Li6Ti12Cu2B32Br [R-3m], (0001) surface by DFT-r2SCAN -> workfunction 4.14 eV
La2Pd5Si2 (112) surface [P4/mmm, tetragonal] by DFT-r2SCAN -> workfunction 3.79 eV
Ti5NbC4 (101) surface [C2/m, monoclinic] by DFT-r2SCAN -> workfunction 4.11 eV
TiTa2Sn2C2 [P-3m1], (0001) surface by DFT-r2SCAN -> workfunction 4.93 eV
BaIr2As2 (105) surface [I4/mmm, tetragonal] by r2SCAN+rVV10 -> workfunction 3.12 eV
MgIr2Al (110) surface [Fm-3m, cubic] by DFT-r2SCAN -> workfunction 4.60 eV
W2Mo2C3O2 [R-3m], (11-20) surface by DFT-r2SCAN -> workfunction 4.68 eV
Sc2Si3 (131) surface [Cmcm, orthorhombic] by DFT-r2SCAN -> workfunction 4.21 eV
cubic double perovskite NaBa2OsO6 (111) surface by DFT-r2SCAN -> workfunction 2.48 eV
TiSb (210) surface [P213, cubic] by DFT-r2SCAN -> workfunction 4.23 eV
Hf3GeSi5 (021) surface [Cmcm, orthorhombic] by DFT-r2SCAN -> workfunction 4.82 eV
PdPt3Hg4 (201) surface [P4/mmm, tetragonal] by DFT-PBEsol -> workfunction 5.01 eV